r2SCAN shifted to the HSE06 gap with spin–orbit coupling run on Br1 Cs1 I2 Rb2 (#139) finished: long-wavelength refractive index = 1.68, high-frequency relative permittivity = 2.81, n(589 nm) = 1.71, double refraction at long wavelengths = 0.004, birefringence Δn at 589 nm = 0.004, νd = 29
r2SCAN shifted to the HSE06 gap run on Ca1 F4 Pd1 (#140) finished: long-wavelength refractive index = 1.63, high-frequency relative permittivity = 2.65, n(589 nm) = 1.65, double refraction at long wavelengths = 0.064, birefringence Δn at 589 nm = 0.072, νd = 43